[r²SCAN] tetragonal Cu3Zn (I4/mmm, #139): wavelength of the dip in R(λ) = 410 nm, minimum reflectance of the dip = 38 %
[r²SCAN] monoclinic Ti2V5Mo4 (C2/m, #12): wavelength of the dip in R(λ) = 390 nm, minimum reflectance of the dip = 54 %
[r²SCAN] orthorhombic La6AuZn5 (Immm, #71): wavelength of the dip in R(λ) = 650 nm, minimum reflectance of the dip = 58 %
[r²SCAN] orthorhombic BaCaGa3 (Cmcm, #63): wavelength of the dip in R(λ) = 490 nm, minimum reflectance of the dip = 38 %
[r²SCAN] YScHf2As4 (P2/m): wavelength of the dip in R(λ) = 740 nm, minimum reflectance of the dip = 31 %
[r2SCAN+rVV10] tetragonal Ba3Ta2S7 (I4/mmm, #139): wavelength of the dip in R(λ) = 700 nm, minimum reflectance of the dip = 9 %
[r²SCAN] Mg2Pd2In (R-3m): wavelength of the dip in R(λ) = 450 nm, minimum reflectance of the dip = 38 %
[r²SCAN] monoclinic La5Pd2Pt5 (C2/m, #12): wavelength of the dip in R(λ) = 450 nm, minimum reflectance of the dip = 43 %
[r²SCAN] hexagonal Ti3Pt2Ga3 (P-62m, #189): wavelength of the dip in R(λ) = 390 nm, minimum reflectance of the dip = 45 %
[r²SCAN] cubic Hf3Au (Pm-3n, #223): wavelength of the dip in R(λ) = 420 nm, minimum reflectance of the dip = 50 %
[r²SCAN] trigonal CaLaAl2Si2 (P-3m1, #164): wavelength of the dip in R(λ) = 520 nm, minimum reflectance of the dip = 37 %
[r²SCAN] tetragonal Zr2AgIn (I4/mmm, #139): wavelength of the dip in R(λ) = 510 nm, minimum reflectance of the dip = 45 %
[r²SCAN] tetragonal MnFe2CuN (P4/mmm, #123): wavelength of the dip in R(λ) = 450 nm, minimum reflectance of the dip = 40 %
[r²SCAN] Y3Mg3IrCu2 (P-62m): wavelength of the dip in R(λ) = 470 nm, minimum reflectance of the dip = 42 %
[r²SCAN] trigonal Sc3Ni4Sn2 (P-3m1, #164): wavelength of the dip in R(λ) = 540 nm, minimum reflectance of the dip = 42 %
[r²SCAN] tetragonal YRuPd2B (P4/mmm, #123): wavelength of the dip in R(λ) = 650 nm, minimum reflectance of the dip = 51 %
[r²SCAN] BaSr2Sn6 (P6/mmm): wavelength of the dip in R(λ) = 460 nm, minimum reflectance of the dip = 44 %
[r²SCAN] rhombohedral Sc2Pd3Sn2 (R3m, #160): wavelength of the dip in R(λ) = 480 nm, minimum reflectance of the dip = 37 %
[r²SCAN] BaNi2N4 (Cmmm): wavelength of the dip in R(λ) = 450 nm, minimum reflectance of the dip = 31 %
[r²SCAN] tetragonal Ti2Cr (I4/mmm, #139): wavelength of the dip in R(λ) = 460 nm, minimum reflectance of the dip = 47 %
[r²SCAN] 2H Cu3Al martensite: wavelength of the dip in R(λ) = 420 nm, minimum reflectance of the dip = 31 %
[r²SCAN] hexagonal Zr3Ti3GeSi2 (P-62m, #189): wavelength of the dip in R(λ) = 470 nm, minimum reflectance of the dip = 40 %
[r2SCAN+rVV10] CaLa2YSb4 (P2/m): wavelength of the dip in R(λ) = 500 nm, minimum reflectance of the dip = 27 %
[r²SCAN] orthorhombic Zr4PtCu (Cmmm, #65): wavelength of the dip in R(λ) = 530 nm, minimum reflectance of the dip = 58 %
[r²SCAN] tetragonal BaPt2Ga2 (P4/nmm, #129): wavelength of the dip in R(λ) = 420 nm, minimum reflectance of the dip = 40 %
[r²SCAN] rhombohedral Y2Pt6GaB (R-3m, #166): wavelength of the dip in R(λ) = 690 nm, minimum reflectance of the dip = 51 %
[r2SCAN+U] spinel Ni3O4: wavelength of the dip in R(λ) = 400 nm, minimum reflectance of the dip = 12 %
[r²SCAN] ScFe2P2 (I4/mmm): wavelength of the dip in R(λ) = 390 nm, minimum reflectance of the dip = 37 %
[r²SCAN] tetragonal Sc5CBi2Sb (P4/mmm, #123): wavelength of the dip in R(λ) = 580 nm, minimum reflectance of the dip = 39 %
[r²SCAN] Ti3Cr8Al (R3m): wavelength of the dip in R(λ) = 400 nm, minimum reflectance of the dip = 56 %
[r²SCAN] hexagonal HfCo2Ga3 (P6/mmm, #191): wavelength of the dip in R(λ) = 470 nm, minimum reflectance of the dip = 40 %
[r²SCAN] tetragonal CaIrGa6 (P4/mmm, #123): wavelength of the dip in R(λ) = 480 nm, minimum reflectance of the dip = 51 %